{"compound": "intergranular diffusion of Ru along the Σ9 (221)[1-10] symmetric tilt boundary in fcc Ir", "method": "DFT-PBEsol", "remark": "the same calculation in r2SCAN missed its lab check", "migration barrier of the Ru_Ir–V_Ir complex in the [1-10] direction [eV]": 1.54, "migration barrier of the Ru_Ir–V_Ir complex in the [11-4] direction [eV]": 1.72}